clean Co(0001) surface, surface Co atom (bonded to 9 Co, and to Hf of the adsorbate; 0.1 Å below the adsorbate-free surface's top heavy atom) beside the adsorbed product of the step HfCl4 → HfCl3* + Cl*, at a coverage of 1.19/nm² by PBEsol ΔSCF on r2SCAN+rVV10 geometries (remark: its lab check passed, but had no case like this; its calibration, in a metal, may not carry over; the product may have lower forms; about the mean of a spin-split line) => binding energy E<sub>b</sub> of the cobalt 2p3/2 level with respect to the Fermi energy after calibration to one experimental line 778.41 eV
CoSi<sub>2</sub>(111) (bare, Si-Co-Si termination), surface Co atom (bonded to 7 Si, and to S of the adsorbate; 0.5 Å below the adsorbate-free surface's top heavy atom) beside reacted H2S (split into SH (on Co and Si) and H (on Co)), at a coverage of 0.91/nm² by RPBE ΔSCF on r2SCAN+rVV10 geometries (remark: its lab check passed, but had no case like this; its calibration, in a metal, may not carry over; other products may be lower) => binding energy E<sub>b</sub> of the cobalt 2p3/2 level with respect to the Fermi energy after calibration to one experimental line 778.42 eV